| formula | space group | system | theory | remark | result |
|---|---|---|---|---|---|
| cubic Nb3 Ru1 | Fm-3m | pressure: 5 GPa | HSE06 | - | minimum optical phonon frequency ω_min at the Γ point (imaginary modes negative) 207.5 cm^-1 |
| monoclinic C1 Ge3 Si6 | Cm | - | GFN1-xTB (tight binding) | - | minimum optical phonon frequency ω_min at the Γ point (imaginary modes negative) 55.29 cm^-1 |
| triclinic Al1 In2 Lu1 S1 Se5 | P1 | - | r²SCAN | - | average volume per atom 24.1 A^3/atom |
| CaF2-type NiSi2 | - | +3.6% (111) biaxial strain | LDA | without LO-TO splitting | highest phonon wavenumber at q = 0 (without LO–TO splitting) 335 cm^-1 |
| orthorhombic Br1 Cl1 Cs2 I2 Mg1 | Immm | - | r2SCAN+D4 | - | computed E_gap 4.01 eV |
| Hf2MoIn | P4/mmm | - | SCAN+rVV10 | - | electronic DOS in a window of about ±0.2 eV centered on the Fermi energy 0.506 states/eV per atom; mean Fermi speed 4.496 10⁵ m/s |
| tetragonal Ca1 S2 Sn1 | P4/nmm | Pmn2₁ symmetry before optimization | r²SCAN | - | relative energy vs. the P21/m polymorph 0.00 meV atom⁻¹ |
| hexagonal Cs1 I3 V1 | P63/mmc | - | r²SCAN | not the ground state | ΔHf -1.40 eV/atom |
| antiperovskite Ca3SnO | - | uniaxial [111] strain of -1.5% | HSE06 | - | computed minimum direct energy gap 0.410 eV; ΔE vs. the undeformed cell 2.059 meV atom⁻¹; uniaxial stress (tension positive) -1.970 GPa |
| NbVP | P-62m | - | vdW-DF | - | electronic DOS in a window of about ±0.2 eV centered on the Fermi energy 0.511 states/eV per atom |
| cubic As1 Ni1 Sc1 | F-43m | -1.5% biaxial strain in (001), no Poisson relaxation | AM05 | - | ΔE vs. the undeformed cell 7.394 meV atom⁻¹; average in-plane stress (tensile positive) -5.093 GPa |
| InHgBi2As2 | Pm | - | PBEsol | - | average volume per atom 26.3 A^3/atom |
| monoclinic Cd2 S1 Se2 Te1 Zn2 | Cm | - | Stillinger-Weber (force field) | - | incompressibility 64 GPa |
| VNi | P21/m | -1.6% uniaxial strain along [010] | PBEsol | - | minimum optical phonon frequency ω_min at the Γ point (imaginary modes negative) 134.0 cm^-1 |
| CuAu | Pmma | - | PBEsol | - | electronic DOS in a window of about ±0.2 eV centered on the Fermi energy 0.272 states/eV per atom; mean Fermi speed 10.52 10⁵ m/s |
| monoclinic Al2 S2 Se1 | Cc | - | PBEsol+D3(BJ) | - | ΔHf -1.00 eV/atom |
| tetragonal Br1 Ca2 Sb1 | P4/mmm | - | MACE-MPA-0 (machine-learned potential) | - | ΔHf -1.43 eV/atom |
| monoclinic Na2 S3 Se1 Sn1 Zn1 | Cm | - | r²SCAN | - | minimum optical phonon frequency ω_min at the Γ point (imaginary modes negative) 64.80 cm^-1; average electronic part of the relative permittivity 4.414; orientationally averaged refractive index in the long-wavelength limit 2.101 |
| Ag2CdGeTe2Se2 | C2 | +0.75% biaxial strain in the (100) plane | evGW0@r2SCAN | - | computed minimum direct energy gap 0.549 eV |
| hexagonal Au5 Ta1 | P-62m | - | PBEsol | - | average volume per atom 16.9 A^3/atom |
| rhombohedral S1 Sc4 Se3 Te2 | R3m | in the In4SSe3Te2 lattice | rVV10 | - | minimum optical phonon frequency ω_min at the Γ point (imaginary modes negative) 14.62 cm^-1 |
| tetragonal As2 Ba1 Lu2 | I4/mmm | - | PBEsol | - | average volume per atom 27.7 A^3/atom |
| monoclinic Pd2 Pt1 Tl1 | C2/m | - | SOGGA | - | average volume per atom 16.0 A^3/atom |
| orthorhombic Ag1 Ba1 In1 Sn2 | Imm2 | - | r²SCAN | - | ΔHf -0.47 eV/atom |
| rhombohedral Ba1 Br3 H3 O3 Sr2 | R3 | - | r2SCAN+D4 | - | effective mass of electrons 0.36 m₀ |
| trigonal Al1 As2 Ga5 N4 | P3m1 | - | r²SCAN | without LO-TO splitting | highest phonon wavenumber at q = 0 (without LO–TO splitting) 851 cm^-1 |
| trigonal Fr6 S1 Se1 Te2 | P3 | - | r²SCAN | without LO-TO splitting | highest phonon wavenumber at q = 0 (without LO–TO splitting) 366 cm^-1 |
| wurtzite BeTe | P63mc | +1.2% (0001) biaxial strain | r²SCAN | - | average volume per atom 23.2 A^3/atom |
| tetragonal Al1 Cu1 Rh2 | P4/mmm | in the Ni2CuAl lattice | LDA | - | electronic DOS in a window of about ±0.2 eV centered on the Fermi energy 0.919 states/eV per atom; mean Fermi speed 3.593 10⁵ m/s |
| tetragonal Cs1 Li1 Mn1 Te2 | I-4m2 | +1.6% (001) biaxial strain | HSE06 | not the ground state | maximum atom-resolved spin moment 4.660 μB; ΔE vs. the undeformed cell 2.163 meV atom⁻¹; average in-plane stress (tensile positive) 0.636 GPa |
| trigonal Al3 In1 N4 | P3m1 | +0.8% (0001) biaxial strain | HSE06 | - | computed minimum direct energy gap 2.635 eV |
| rhombohedral H2 I1 La1 | R-3m | - | PET-MAD-S 1.6+D3(BJ) (machine-learned potential) | without LO-TO splitting | highest phonon wavenumber at q = 0 (without LO–TO splitting) 1023 cm^-1 |